Crystal & Case & Functional & Remark & Passivation reaction energy (negative if exothermic) exchanging atoms with N2 molecules and Ge (Fermi level at mid-gap of Ge) [eV] \\
\hline
a Ge dangling bond (backed by three Ge) with N in place of the Ge near the interface of Al2O3 on Ge(001) & 0.5 Å into the Ge from interface 2, the lower (001) face of Ge against Al2O3 & DFT-HSE06 & one site in one model; not checked against measurements & 0.73 \\